Computed values

- triclinic Al4Co2CuPt (space group P1): PET-OMAD-S (machine-learned potential) cell volume per atom 13 A^3/atom
- triclinic Ag2CrO5Sn (space group P1): PBE+U highest spin magnetic moment among all atomic sites 2.180 μ_B
- RuPtCo4Si6 (space group I-42m): DFT-LDA density ρ 7.505 g/cm³, mean nearest-neighbor separation 2.298 Å, lattice parameter along the a axis 5.279 Å, cell parameter along the c axis 11.12 Å, Co-site bond length averaged over the 8 nearest neighbours 2.328 Å
- monoclinic Co3NiSi8 (space group C2/m): WC electronic density of states near the Fermi level (within about 0.4 eV) 0.281 states/eV per atom